According to r2SCAN with HSE06 band edges, a K_{Ho} center in CsK2Ho(PO4)2 [P-3m1, No. 164] (remark: further charges may be stable; 4f levels left out) has a trap level Et − Ev (-/2-) of 2.35 eV and a trap depth Ec − Et (-/2-) of 4.45 eV.
At the r2SCAN+rVV10 with HSE06 band edges level, F on Te's site in MgCdTe2 [Pmc21] (site 2a at 0 0.16 0.63, in the growth that favours it most) shows a ΔEf(q = +1) with the Fermi energy at the VBM of 0.44 eV, a ΔEf(q = 0) with the Fermi energy at the VBM of 2.40 eV, a ΔEf(q = -1) with the Fermi energy at the VBM of 3.53 eV and a ΔEf(q = -2) with the Fermi energy at the VBM of 6.53 eV.
At the r2SCAN+rVV10 level, CoTeS [P3m1] shows a monolayer strain on release from the crystal of -4.3 %, a repeat distance per layer in the bulk of 5.35 Å and a closest atomic contact between neighboring layers of 3.44 Å.
According to DFT-r2SCAN, a random alloy of SrN0.5O1.5 [I4/mmm, No. 139] has an alloy formation energy relative to the end members of 120.3 meV/atom, a regular solution parameter Ω of 0.962 eV per shared site, a net spin moment ms of 0.00 μB per atom, a density ρ of 4.44 g/cm3 and an excess volume relative to Vegard's law of 3.4 %.
According to r2SCAN+rVV10, P2Te4O13 [P21/c, No. 14] has an exfoliation energy per unit area of 61.2 meV/Å², an exfoliation energy per atom of 87 meV/atom, an E_exf (unrelaxed layer) of 80.2 meV/Å² and an ionisation energy of the monolayer of 8.55 eV.
According to r2SCAN with HSE06 band edges, a Fe_{Mg} center in BaMgF4 [Cmc21, No. 36] (remark: further charges may be stable) has an unpaired-electron count n_unp at a net charge of +3 of 3, an unpaired-electron count n_unp at a net charge of +2 of 4, an unpaired-electron count n_unp at a net charge of +1 of 5, an unpaired-electron count n_unp at a net charge of 0 of 4, an unpaired-electron count n_unp at a net charge of -1 of 3 and an unpaired-electron count n_unp at a net charge of -3 of 3.
According to DFT-HSE06, the C_{Si}-N_{i} complex in 4H-SiC (remark: C_Si–N_i(+1) can rearrange into a lower defect; the host may rearrange around C_Si–N_i(+1); C_Si–N_i can rearrange into a lower defect; N_i can rearrange into a lower defect) has a pair binding energy for (C_{Si}-N_{i}) (q = +1) from C_{Si} (q = 0) + N_{i} (q = +1) (positive = bound) of 2.40 eV.
At the DFT-r2SCAN level, the (0001) surface plane of MgRhTeO6 [P-31c, No. 163] (top layer a half-occupied layer of Mg, then 3 O) shows a vacuum work function of 7.63 eV.
At the DFT-r2SCAN level, the (100) surface plane of R-Nb2O5 [C2/m, No. 12] (top layer O, then NbO) shows a surface formation energy of 0.82 J/m².
At the r2SCAN with HSE06 band edges level, Cu vacancy in delafossite CuRhO2 [R-3m] (in the growth that favours it most) (remark: further charges may be stable) shows a ΔEf(q = -1) with the Fermi energy at the VBM of 1.71 eV.
At the DFT-r2SCAN level, a neutral In vacancy in L12 Pt3In [Pm-3m] (In-rich) shows a formation energy before relaxation of 3.17 eV and a change in net magnetic moment of 0.0 μB.
According to r2SCAN+rVV10, the (20-1) surface of Y2BiGaS6 [P21/m] (ending in S over Bi) has a Δz of surface S (positive away from the slab center) of 0.33 Å.